Computed values

compound & system & theory & remark & ε(0/-1) − E$_{VBM}$, a-ZrO$_{2}$ [eV] \\
\hline
interstitial H near the interface of amorphous ZrO2 on amorphous Al2O3 & 5.8 Å into the amorphous ZrO2 from interface 2, bonded to 1 O at charge +1, bonded to 2 Zr at charge -1 & DFT-r2SCAN & one site in one model; a metastable level in HSE06; the H stays a proton, with its electrons on the stack's own atoms; the same calculation in HSE06 missed its lab check & 2.52 \\